Within LDA, Ge2Si in I4/mcm is found to have a density of states within about 0.2 eV of the Fermi level of 0.395 states/eV per atom.
SrCu3Zn2 in P6/mmm was studied in GGA-PBEsol, where its density of states within about 0.2 eV of the Fermi level equals 0.347 states/eV per atom, its shear modulus (Hill average) equals 35.02 GPa, its Young's modulus (Hill average) equals 92.33 GPa, its elastic constant C11 equals 117.4 GPa, its elastic constant C12 equals 51.61 GPa and its elastic constant C13 equals 73.03 GPa.
FeRhSi2 in P4/mmm was studied in SCAN, where its density of states within about 0.2 eV of the Fermi level equals 0.391 states/eV per atom, its mean Fermi velocity equals 4.523 10⁵ m/s, its spin polarisation near the Fermi level equals 56.37 % and its largest spin moment on one atom equals 1.272 μB.
Hf5Au in P4/mmm was studied in LDA, where its density of states within about 0.2 eV of the Fermi level equals 1.077 states/eV per atom.
Within LDA (VWN), L12 TiCo3 in Pm-3m, #221 (+1.5% biaxial strain in the (001) plane, other dimensions held) is found to have a density of states within about 0.2 eV of the Fermi level of 1.388 states/eV per atom, a mean Fermi velocity of 2.171 10⁵ m/s, a spin polarisation near the Fermi level of -52.64 % and a largest spin moment on one atom of 1.032 μB.
LaNi4Ga in Cmmm, #65 was studied in SG4, where its density of states within about 0.2 eV of the Fermi level equals 0.465 states/eV per atom.
YZnBC in P4/nmm, #129 was studied in HSE, where its density of states within about 0.2 eV of the Fermi level equals 0.257 states/eV per atom, its shear modulus (Hill average) equals 77.14 GPa, its Young's modulus (Hill average) equals 190.8 GPa, its elastic constant C11 equals 215.4 GPa, its elastic constant C12 equals 97.65 GPa and its elastic constant C13 equals 47.54 GPa.
Within GGA-PBEsol, Sr2PdCu in R3m, #160 (-3% biaxial strain in the (11-20) plane) is found to have a density of states within about 0.2 eV of the Fermi level of 0.637 states/eV per atom, a mean Fermi velocity of 4.557 10⁵ m/s, an energy relative to the unstrained cell of 8.265 meV/atom and a mean in-plane stress, positive in tension of -1.466 GPa.
Within r²SCAN+D3(BJ), InGaSn2 in P4/mmm (remark: doubtful: it relaxed to a cell whose proportions differ from the given one's by over 8%) is found to have a density of states within about 0.2 eV of the Fermi level of 0.425 states/eV per atom and a mean Fermi velocity of 12.52 10⁵ m/s.
ordered Ti1.5Zr1.5Au in R32, #155 (on the lattice of Ti3Nb3Au2) was studied in r²SCAN, where its density of states within about 0.2 eV of the Fermi level equals 0.810 states/eV per atom.
Within rSCAN, CaCuRuSi2 in I-4m2, #119 is found to have a density of states within about 0.2 eV of the Fermi level of 0.522 states/eV per atom.
Within r²SCAN+rVV10, Hf2ZrN in Cmmm, #65 (-1.2% uniaxial strain along [010]) is found to have a density of states within about 0.2 eV of the Fermi level of 0.409 states/eV per atom, a mean Fermi velocity of 4.380 10⁵ m/s, an energy relative to the unstrained cell of 1.834 meV/atom and a uniaxial stress, positive in tension of -2.849 GPa.
Au2CuAl3 in P-3m1 was studied in HSE, where its density of states within about 0.2 eV of the Fermi level equals 0.216 states/eV per atom.
Within r²SCAN, In4PNSb2 in Amm2, #38 is found to have a density of states within about 0.2 eV of the Fermi level of 0.265 states/eV per atom.
Within LDA, Au3Sn in Pmmn, #59 is found to have a density of states within about 0.2 eV of the Fermi level of 0.250 states/eV per atom.
Within HSE, SrNiAgGa in R3m, #160 is found to have a density of states within about 0.2 eV of the Fermi level of 0.474 states/eV per atom and a mean Fermi velocity of 7.074 10⁵ m/s.
AlRhH6 in R-3m was studied in revTPSS, where its density of states within about 0.2 eV of the Fermi level equals 0.132 states/eV per atom.
Within r²SCAN+SOC, ZrGeSb in P4/nmm, #129 (+2% uniaxial strain along [001]) is found to have a density of states within about 0.2 eV of the Fermi level of 0.334 states/eV per atom, an energy relative to the unstrained cell of 4.844 meV/atom and a uniaxial stress, positive in tension of 3.606 GPa.
CaBi in P6_3/mmc, #194 (+0.8% biaxial strain in the (0001) plane) was studied in r²SCAN, where its density of states within about 0.2 eV of the Fermi level equals 0.336 states/eV per atom, its mean Fermi velocity equals 7.707 10⁵ m/s and its mean in-plane stress, positive in tension equals 0.656 GPa.
Within SOGGA, ErSeF in P4/nmm, #129 is found to have a density of states within about 0.2 eV of the Fermi level of 2.282 states/eV per atom, a spin polarisation near the Fermi level of -87.46 % and a largest spin moment on one atom of 2.660 μB.
Within GGA-PBEsol, NiGaAl in F-43m, #216 is found to have a density of states within about 0.2 eV of the Fermi level of 0.417 states/eV per atom, a mean Fermi velocity of 9.305 10⁵ m/s, a shear modulus (Hill average) of 49.03 GPa, a Young's modulus (Hill average) of 129.8 GPa, an elastic constant C11 of 183.5 GPa and an elastic constant C12 of 92.47 GPa.
Pb3GeO in Imma, #74 was studied in BEEF-vdW (remark: doubtful), where its density of states within about 0.2 eV of the Fermi level equals 0.273 states/eV per atom.
Within HSE, Cu4MnSe4 in I-42m, #121 (at 16 GPa) is found to have a density of states within about 0.2 eV of the Fermi level of 0.291 states/eV per atom, a spin polarisation near the Fermi level of 43.92 % and a largest spin moment on one atom of 3.997 μB.
Within HSE, AgSn in Cmcm (remark: doubtful: it relaxed to a cell whose proportions differ from the given one's by over 8%) is found to have a density of states within about 0.2 eV of the Fermi level of 0.325 states/eV per atom and a mean Fermi velocity of 10.76 10⁵ m/s.
Within r²SCAN, SnSi7 in P3m1 (-2.4% uniaxial strain along [1-100], other dimensions held) is found to have a density of states within about 0.2 eV of the Fermi level of 0.067 states/eV per atom, an energy relative to the unstrained cell of 6.258 meV/atom and a uniaxial stress, positive in tension of -3.876 GPa.
MgAgInSn in P3m1 (on the lattice of MgPdInSn) was studied in HSE, where its density of states within about 0.2 eV of the Fermi level equals 0.213 states/eV per atom and its mean Fermi velocity equals 10.93 10⁵ m/s.
Ta2FeCoPd4 in Cmmm was studied in LDA, where its density of states within about 0.2 eV of the Fermi level equals 0.860 states/eV per atom, its spin polarisation near the Fermi level equals -56.72 % and its largest spin moment on one atom equals 2.052 μB.
Within mBEEF, ordered PbGe0.25Sn0.75 in Cmm2, #35 (+2.4% uniaxial strain along [001]) is found to have a density of states within about 0.2 eV of the Fermi level of 0.196 states/eV per atom.
Within HSE, Ti3Pt2Si in P4/mmm, #123 (on the lattice of Ti3Pt2Ga) is found to have a density of states within about 0.2 eV of the Fermi level of 0.598 states/eV per atom.
MoPt in P-6m2, #187 was studied in optB88-vdW, where its density of states within about 0.2 eV of the Fermi level equals 0.781 states/eV per atom, its mean Fermi velocity equals 5.610 10⁵ m/s, its Drude plasma energy (mean over directions) equals 7.010 eV, its Drude plasma energy (in the basal plane) equals 7.209 eV, its Drude plasma energy (along c) equals 6.595 eV and its resistivity times mean free path, ρλ (mean over directions) equals 6.340 10⁻¹⁶ Ω m².
Within r²SCAN, D022 VPt3 in I4/mmm (+3% biaxial strain in the (100) plane) is found to have a density of states within about 0.2 eV of the Fermi level of 0.766 states/eV per atom, a mean Fermi velocity of 3.983 10⁵ m/s, a spin polarisation near the Fermi level of 42.52 %, a largest spin moment on one atom of 1.347 μB, an energy relative to the unstrained cell of 25.23 meV/atom and a mean in-plane stress, positive in tension of 8.472 GPa. Measurements on unstrained VPt3 (phase not stated) find an ordered moment of 1 μB (for V, 1.7 K, atomically ordered).
Within LDA, ordered NbW0.5Mo0.5 in P4mm, #99 is found to have a density of states within about 0.2 eV of the Fermi level of 0.563 states/eV per atom and a mean Fermi velocity of 7.728 10⁵ m/s.